Calculated properties

ordered W0.25Mo0.75S2 [Pmm2, No. 25], (010)-plane biaxial strain: +2% / MACE-MPA-0+D3(BJ) (machine-learned potential) / E_strained − E_unstrained: 14.88 meV atom⁻¹ / average in-plane stress (tensile positive): 6.359 GPa
SnSi3CGe3 [Cm, No. 8], uniaxial [010] strain of +1.5% / GFN1-xTB (tight binding) / E_strained − E_unstrained: 1.214 meV atom⁻¹ / longitudinal stress in uniaxial tension (+) or compression (−): 1.412 GPa